DFT results

[LAK on r²SCAN geometries] amorphous In-Zn mixed oxide with a molar In-to-Zn ratio of 1:1, O atom (bonded to 3 In and 1 Zn at 1.93 to 2.62 Å), defect-free, quenched sample 7 (remark: such values missed their lab check; a learned potential made the glass): ¹⁷O QCC (C_Q) = -2.92 MHz